wurtzite gallium(III) nitride (P6<sub>3</sub>mc), Ir interstitial defect (Ir<sub>i</sub>), charge +3, atom: Ir with 6 N at 2.17 to 2.22 Å and 6 Ga at 2.33 to 2.78 Å, part of the defect by HSE06 ΔSCF on r2SCAN geometries (remark: such values missed their lab check, which had only other elements; the frozen core may make Ir's shifts too large) -> Ir 4f core-level binding energy shift relative to interstitial Ir in charge state +1 2.53 eV